PBEsol run on HfMn4In (F-43m), In_Hf×, 24-site supercell finished: D(E) averaged from about 0.4 eV below to about 0.4 eV above E_F = 1.236 states/eV per atom, spin polarization P close to the Fermi level = 31.77 %, largest on-site spin moment = 0.848 μ_B
r2SCAN run on Ni2AuCu(110) surface (P4mm), 5.7 Å slab finished: magnetic moment per atom = 0.35 μB per atom
HSE06 run on Zn2GeSe4 (I-42d) finished: E_form = -0.51 eV per atom
r2SCAN run on Mg2PtAg3O6, (010) film, about 14 Å thick ({11-20} on the underlying hexagonal axes), with Sr for the outermost Mg finished: D(E) averaged from about 0.2 eV below to about 0.2 eV above E_F = 0.556 states/eV per atom
PBEsol run on NaPrS2(11-20) surface (R-3m), 6.1 Å slab finished: ionization energy = 3.20 eV
r2SCAN+D3(BJ) run on InGa5Se2S4 (Cm), Cl_Se (site 2 of 2), sublattice concentration 1/6 finished: a-axis lattice constant = 15.97 Å, unit-cell parameter b = 3.675 Å, lattice parameter c = 11.69 Å, ⟨d_NN⟩ (dopant site, 3-fold coordination) = 2.561 Å, volume change per atom = 0.178 %
HSE06 run on AgInSeTe (R3m) finished: D(E) averaged from about 0.4 eV below to about 0.4 eV above E_F = 0.177 states/eV per atom
r2SCAN run on KCuH2(110) surface (C2/m), 16.6 Å slab finished: surface energy σ = 0.43 J/m2
SevenNet-l3i5 (machine-learned potential) run on BaSrIn2I6 (R3) finished: E_form = -1.35 eV per atom
SG4 run on Ag6InAu (Pmm2) (remark: doubtful: it includes the strain energy of another functional's geometry) finished: ΔH_mix relative to Ag3In (Pmmn) and Ag3Au (Pmmn) = -2.934 meV atom⁻¹
r2SCAN+SOC run on La4IrPdTe2 (P2/m), Te_Ir×, 32-site supercell finished: D(E) averaged from about 0.4 eV below to about 0.4 eV above E_F = 0.643 states/eV per atom
PBEsol run on CaMgSb2 (Pmmn) finished: lowest optical phonon frequency at Γ (imaginary shown as negative) = 43.99 cm^-1
PBEsol+U run on chromium(II) bromide(001) surface (P4_2/mnm), 3.7 Å slab finished: magnetic moment per atom = 1.33 μB per atom
PBEsol run on Co3Ni(111) surface (Pm-3m), 4.0 Å slab (remark: doubtful) finished: magnetic moment per atom = 1.43 μB per atom
HSE12s run on SrMgAgAl2(010) surface (Imm2), 6.8 Å slab finished: D(E) averaged from about 0.2 eV below to about 0.2 eV above E_F = 0.606 states/eV per atom
HSE06 run on MgHg2ZnS4 (R3m), (11-20) surface, 6.0 Å film finished: ionization energy = 6.44 eV
HSE06 run on Ga4NP2As (P3m1), neutral Ga interstitial, 32-atom cell, from the pure elements (remark: doubtful: it includes the strain energy of another functional's geometry) finished: ΔE_f = 1.04 eV
r2SCAN run on Nb8Rh(110) surface (I4/mmm), 13.7 Å slab finished: mean nearest-neighbour distance = 2.772 Å, distance between the top and bottom atomic planes of the slab = 11.35 Å, separation of the closest pair of atoms = 2.724 Å
r2SCAN+D3(BJ)-ATM run on Ti4Rh3 (R-3) finished: D(E) averaged from about 0.4 eV below to about 0.4 eV above E_F = 1.005 states/eV per atom
mBEEF run on Ti2Cr2C3(001) surface (C2/m), 14.4 Å slab (remark: doubtful: the cells may be in different spin or electronic states, so their differences needn't come from the stated change) finished: WF = 3.89 eV
PBEsol+DMFT run on LaMnF5 (C2/c), Cr_Mn, sublattice concentration 1/4 (remark: not the ground state) finished: maximum dynamically screened moment of a d shell in the paramagnetic state = 4.918 μ_B, largest instantaneous d-shell moment m_inst = 4.926 μ_B
r2SCAN run on KNaLiNiO2 (I-4m2) finished: spin polarization P close to the Fermi level = -100 %, largest on-site spin moment = 0.771 μ_B, ΔH_mix relative to KNa2NiO2 (I4/mmm) and KLi2NiO2 (I4/mmm) = 35.11 meV atom⁻¹
PBEsol run on Rb2Cu2HfTe4 (C222), Bi_Te, sublattice concentration 1/16 finished: cell spin magnetic moment = 1 μ_B, largest on-site spin moment = 0.185 μ_B
r2SCAN run on V5Te4 (I4/m) (remark: doubtful) finished: a-axis lattice constant = 10.24 Å, lattice parameter c = 3.955 Å, D_calc = 6.123 g cm⁻³, mean nearest-neighbour distance = 2.805 Å, mean interatomic distance between vanadium and its 9 nearest neighbouring atoms = 2.854 Å